Within DD-r²SCANH with spin-orbit coupling, Bi1 K1 Te2 (R-3m, no. 166) is found to have a computed band gap of 1.0 eV.